{"compound": "LiNbO3-type ZnGeO3", "space_group": "R3c", "method": "r2SCAN meta-GGA", "static permittivity": 18}
{"compound": "Zn3(AsO4)2·8H2O", "space_group": "C2/m", "method": "r2SCAN and r2SCAN+rVV10", "static permittivity": 7}
{"compound": "MoCl3", "space_group": "P-31c", "method": "r2SCAN+U+rVV10 and HSE06", "static permittivity": 5}
{"compound": "6H-perovskite Ru2YBa3O9", "method": "r2SCAN and HSE06", "static permittivity": 24}
{"compound": "CuErSrS3", "space_group": "Cmcm", "method": "r2SCAN meta-GGA", "static permittivity": 14}
{"compound": "GaAuS2", "space_group": "Cc", "method": "r2SCAN meta-GGA", "static permittivity": 9}
{"compound": "Bi2OF4", "space_group": "C2/c", "method": "r2SCAN meta-GGA", "static permittivity": 28}
{"compound": "MgSbF6", "space_group": "R-3", "method": "r2SCAN and HSE06", "static permittivity": 6}
{"compound": "Li2P2S6", "space_group": "C2/m", "method": "r2SCAN meta-GGA", "static permittivity": 9}
{"compound": "Cr2MoO6", "space_group": "P42/mnm", "method": "r2SCAN+U and HSE06", "static permittivity": 22}
{"compound": "MgNa4Ge2Se6", "space_group": "C2", "method": "r2SCAN meta-GGA", "static permittivity": 11}
{"compound": "PtCaTeO6", "space_group": "P312", "method": "r2SCAN meta-GGA", "static permittivity": 9}
{"compound": "MoO3", "space_group": "Pc", "expt.": "MoO3 (Pnma): static permittivity = 20 (300 K, average over directions)", "method": "r2SCAN meta-GGA", "static permittivity": 20}
{"compound": "Nb2Se9", "space_group": "P-1", "method": "r2SCAN and r2SCAN+rVV10", "static permittivity": 13}
{"compound": "PbAl2Si2O8", "space_group": "C2/c", "method": "r2SCAN meta-GGA", "static permittivity": 10}
{"compound": "Bi2RbBr7", "space_group": "P-1", "method": "r2SCAN and r2SCAN+rVV10", "static permittivity": 13}
{"compound": "Al2MgSe4", "space_group": "I-4", "method": "r2SCAN and r2SCAN+rVV10", "static permittivity": 7}
{"compound": "In2BaO4", "space_group": "Pnma", "method": "r2SCAN meta-GGA", "static permittivity": 14}
{"compound": "WNa5O4N", "space_group": "Cmc2_1", "method": "r2SCAN meta-GGA", "static permittivity": 9}
{"compound": "Mg2ZnTe3", "space_group": "Cc", "method": "r2SCAN and r2SCAN+rVV10", "static permittivity": 8}
{"compound": "In2ScFeO6", "space_group": "R3", "method": "r2SCAN+U and HSE06", "static permittivity": 16}
{"compound": "Au2BaGeSe2S2", "space_group": "C2", "method": "r2SCAN and r2SCAN+rVV10", "static permittivity": 12}
{"compound": "BiAlCdTe", "space_group": "R3m", "method": "r2SCAN and r2SCAN+rVV10", "static permittivity": 14}
{"compound": "BiLuO4", "space_group": "P2_1/c", "method": "r2SCAN meta-GGA", "static permittivity": 26}